Simulation summary

single Ru adatom on Mg-substituted Ta(110) (Mg in 1/4 of the top layer); r2SCAN+rVV10 (remark: this method missed its lab check on metal adatoms; the adatom is metastable, as it's lower once it enters or rearranges the surface; the added element's arrangement is assumed); adsorption energy from the free atom (negative if bound) -6.945 eV
Ti₁ on H-passivated diamond(111) (one H per top C atom); HSE06+D3(BJ)//r2SCAN+rVV10 (remark: the same calculation in r2SCAN+rVV10 missed its lab check on metal adatoms); adsorption energy from the free atom (negative if bound) -0.451 eV
isolated Hf adatom on TiN(111) with O adsorbed at full coverage on the would-be N sites of the next layer; RPBE (remark: the same calculation in r2SCAN+rVV10 missed its lab check on metal adatoms; an idealized termination); adsorption energy from the free atom (negative if bound) -5.748 eV
a single Co adatom on bare wurtzite ZnO(10-10); r2SCAN+rVV10 (remark: this method missed its lab check on metal adatoms; functionals disagree on its spin); adsorption energy from the free atom (negative if bound) -2.478 eV
Cu/Al(111) (single adatom, 1.5% biaxial compression); r2SCAN+rVV10 (remark: this method missed its lab check on metal adatoms); adsorption energy from the free atom (negative if bound) -3.052 eV
single F adatom on bare CoSi2(111), ending in a Si-Co-Si trilayer; RPBE (remark: not checked against measurements); adsorption energy from the free atom (negative if bound) -4.414 eV
lone cobalt atom on ruthenium (0001) carrying 25% of a monolayer of oxygen; r2SCAN+rVV10 (remark: this method missed its lab check on metal adatoms; functionals disagree on its spin; the slab's magnetism may be an artefact; the added element's arrangement is assumed); adsorption energy from the free atom (negative if bound) -3.422 eV
single S adatom on the Au(100) surface; RPBE (remark: not checked against measurements); adsorption energy from the free atom (negative if bound) -3.236 eV
Hf monomer on monolayer MoSe2; HSE06+D3(BJ)//r2SCAN+rVV10 (remark: the same calculation in r2SCAN+rVV10 missed its lab check on metal adatoms; the adatom is metastable, as it's lower once it enters or rearranges the surface; functionals disagree on its spin); adsorption energy from the free atom (negative if bound) -2.297 eV
single S adatom on the W(110) surface; r2SCAN+rVV10 (remark: not checked against measurements); adsorption energy from the free atom (negative if bound) -6.609 eV
single Al atom adsorbed on the Rh(111) surface at a biaxial tensile strain of 3%; RPBE (remark: the same calculation in r2SCAN+rVV10 missed its lab check on metal adatoms; the program warned about an electronic state); adsorption energy from the free atom (negative if bound) -4.134 eV
Ti/RuAl(110) (single adatom, bare surface); rev-vdW-DF2 (remark: the same calculation in r2SCAN+rVV10 missed its lab check on metal adatoms); adsorption energy from the free atom (negative if bound) -6.086 eV
single W adatom on Ta-substituted Mo(110) (Ta in 1/4 of the top layer); r2SCAN+rVV10 (remark: this method missed its lab check on metal adatoms; the added element's arrangement is assumed); adsorption energy from the free atom (negative if bound) -6.535 eV
isolated Sb adatom on clean, distorted cubic TaN(100); r2SCAN+rVV10 (remark: not checked against measurements; the slab's magnetism may be an artefact; a soft, vacancy-free slab, unlike the real crystal); adsorption energy from the free atom (negative if bound) -3.067 eV
Ni/InP(110) (single adatom, bare surface); rev-vdW-DF2 (remark: the same calculation in r2SCAN+rVV10 missed its lab check on metal adatoms; the adatom is metastable, as it's lower once it enters or rearranges the surface; it lies within the top layers, so is no ordinary adatom; the program warned about an electronic state); adsorption energy from the free atom (negative if bound) -3.911 eV
single Ni adatom on monolayer WS2 under 3% of biaxial tension; HSE06+D3(BJ)//r2SCAN+rVV10 (remark: the same calculation in r2SCAN+rVV10 missed its lab check on metal adatoms; D3's coefficients switch near this geometry); adsorption energy from the free atom (negative if bound) -2.294 eV
W/TaC(100) (single adatom, bare surface); r2SCAN+rVV10 (remark: this method missed its lab check on metal adatoms); adsorption energy from the free atom (negative if bound) -4.235 eV
P monomer on monolayer MoTe2; PBEsol (remark: not checked against measurements); adsorption energy from the free atom (negative if bound) -0.952 eV
single Hf adatom on the Fe(100) surface; r2SCAN+rVV10 (remark: this method missed its lab check on metal adatoms); adsorption energy from the free atom (negative if bound) -5.686 eV
single Co adatom on the adsorbate-free W-terminated WC(0001) face; rev-vdW-DF2 (remark: the same calculation in r2SCAN+rVV10 missed its lab check on metal adatoms); adsorption energy from the free atom (negative if bound) -4.718 eV
a single Ta adatom on Pt(111) under 3% of biaxial compression; RPBE (remark: the same calculation in r2SCAN+rVV10 missed its lab check on metal adatoms); adsorption energy from the free atom (negative if bound) -7.089 eV
one chromium atom adsorbed on the bare (0001) face of β-phase Si3N4; HSE06+D3(BJ)//r2SCAN+rVV10 (remark: the same calculation in r2SCAN+rVV10 missed its lab check on metal adatoms; the adatom is metastable, as it's lower once it enters or rearranges the surface; it lies within the top layers, so is no ordinary adatom; functionals disagree on its spin; the surface is metastable, as it has a lower form); adsorption energy from the free atom (negative if bound) -3.796 eV
lone palladium adatom on the bare (-111) facet of monoclinic-phase HfO2; rev-vdW-DF2 (remark: the same calculation in r2SCAN+rVV10 missed its lab check on metal adatoms); adsorption energy from the free atom (negative if bound) -2.050 eV
adsorbed Pb monomer on ML 1T-ZrS2; HSE06+D3(BJ)//r2SCAN+rVV10 (remark: the same calculation in r2SCAN+rVV10 missed its lab check on metal adatoms; the program warned about an electronic state; may depend on the cell and k-mesh); adsorption energy from the free atom (negative if bound) -2.332 eV